First-principles data

crystal	space group	case	theory	computed band gap [eV]	measured
MoOBr4	P1	-	DD-PBE0	1.31	-
Pd2In3	P-3m1	-2% uniaxial strain along [11-20]	HSE06	0.00	-
Sc2Ni2Sn	Cmmm	-	HSE06	0.00	-
GaAl3P2As2	Pmm2	-	r²SCAN50	4.16	-
RuCuP	F-43m	on the lattice of RuPdP	HSEsol	0.00	-
Mo	R-3m	-	r2SCAN	0.00	Mo (phase not stated): band gap = 0 eV (a metal, no gap)
BeCdSeTe	Pmm2	(100)-plane biaxial strain: +1.5%	optPBE-vdW	0.69	-
Tl4H3F	I4/mmm	lattice fixed to that of K4H3F	HSE06	0.00	-